1. Rh$_{2}$Pd$_{7}$ (space group P$\bar{3}$1m, No. 162), neutral Pd-on-Rh antisite defect ($\mathrm{Pd_{Rh}}$), simulation box of 27 atoms: HSE06 density of states N(E) averaged over approximately E$_{F}$ ± 0.4 eV 1.241 states/eV per atom
2. Ta3NbV (space group C2/m): PET-OMat-S (machine-learned potential) bulk modulus K 176 GPa
3. Cu$_{3}$Al$_{5}$ (space group C2/m, No. 12), (100) face, thickness t = 4.6 Å: MS-PBEl (remark: doubtful: it includes the strain energy of another functional's geometry) surface energy σ 1.18 J/m^2
4. MgB$_{2}$S$_{4}$ (space group I4/m, No. 87): PBEsol+D3 CBM effective mass 0.66 mₑ
5. W$_{3}$VS$_{5}$Se$_{3}$ (space group Pm, No. 6), neutral W vacancy ($\mathrm{Vac_{W}}$) (site 3 of 3), simulation box of 24 atoms: optPBE-vdW density of states N(E) averaged over approximately E$_{F}$ ± 0.4 eV 0.416 states/eV per atom
6. Pb3Sn2SeTe4 (space group I4/mmm): BEEF-vdW (remark: doubtful: it includes the strain energy of another functional's geometry) formation enthalpy -0.38 eV atom⁻¹
7. YGeBi (space group Cmcm, No. 63), neutral Y-on-Bi antisite defect ($\mathrm{Y_{Bi}}$), simulation box of 30 atoms: TM density of states N(E) averaged over approximately E$_{F}$ ± 0.4 eV 0.419 states/eV per atom
8. CaLa$_{5}$ (space group P4/mmm, No. 123), Zr-for-Ca substitution ($\mathrm{Zr_{Ca}}$), site fraction 1/4: r²SCAN+SOC density of states N(E) averaged over approximately E$_{F}$ ± 0.4 eV 1.424 states/eV per atom